First-principles data

O vacancy with added H near the Al2O3/As-terminated In0.5Ga0.5As(001) interface, 2.8 Å into the amorphous Al2O3 from interface 1, the upper As-terminated (001) face of In0.5Ga0.5As against Al2O3 by HSE06 (remark: one site in one model; not checked against measurements) => binding energy (positive if bound) relative to interstitial H 5.0 Å into the amorphous Al2O3 (Fermi level at the VBM of In0.5Ga0.5As) 1.03 eV, binding energy (positive if bound) relative to interstitial H 5.0 Å into the amorphous Al2O3 (Fermi level at mid-gap of In0.5Ga0.5As) 0.51 eV, binding energy (positive if bound) relative to interstitial H 5.0 Å into the amorphous Al2O3 (Fermi level at the CBM of In0.5Ga0.5As) -0.01 eV